Calculated properties

Q: What does rev-vdW-DF2 give for atomic N on CH-precovered Ru(0001) (9.8 CH/nm²) (A = 1.02 nm²)?
A: The shortest bond from adsorbate N to surface Ru is 1.89 Å.